First-principles data

compound	system	method	remark	core-level Mo 3d5/2 binding energy (from the Fermi level, calibrated to one measured line) [eV]	core-level Mo 3d5/2 binding-energy shift (relative to the substrate's own line) [eV]	initial-state part of the Mo 3d5/2 shift (relative to the substrate's own line) [eV]	final-state (screening) part of the Mo 3d5/2 shift (relative to the substrate's own line) [eV]
adsorbate-free Mo (110) facet	surface Mo atom (bonded to 10 Mo, and to Cl and Ta of the adsorbate; level with the adsorbate-free surface's top heavy atom; one of 2 alike) beside intact adsorbed TaCl5, surface concentration Γ = 0.89 nm⁻²	r2SCAN ΔSCF on r2SCAN+rVV10 geometries	its lab check passed, but had no case like this; at best metastable, as a reacted form is lower	227.52	-0.37	-0.33	-0.04